DFT results

Crystal & Symmetry & Case & Method & Result \\
\hline
BiCa$_4$N$_2$SbZn$_2$ & P4/mmm & +4.5% shear strain between [001] and [110] & HSE06 & density of states within about 0.2 eV of the Fermi energy 0.066 states/eV per atom \\
MoTa$_4$Zr & Amm2 & -3% biaxial strain in the (010) plane & EAM (force field) & mean atomic volume 17.9 Å³/atom \\